Computed values

crystal	case	functional	remark	result
CHCHC(O)CHCHC_ads on molybdenum (110)	-	rev-vdW-DF2	this method missed its lab check	formation energy (against CH4(g), H2O(g) and H2(g)) 3.75 eV
BO_ads on rhodium (211)	-	rev-vdW-DF2	this method missed its lab check	formation energy (against BH3(g), H2O(g) and H2(g)) -2.91 eV
cyclic CCHCHCHCH adsorbed on the Ni(111) surface	-	optB88-vdW//rev-vdW-DF2	the same calculation in rev-vdW-DF2 missed its lab check	formation energy (against CH4(g) and H2(g)) 5.46 eV
F on O's site in amorphous In-Ga-Zn oxide (In:Ga:Zn = 1:2:1)	mean over sites, Fermi level at the conduction band minimum, against ½F2 and ½O2	HSE06	a learned potential made the glass; not checked against measurements	formation energy (charge +1) -0.76 eV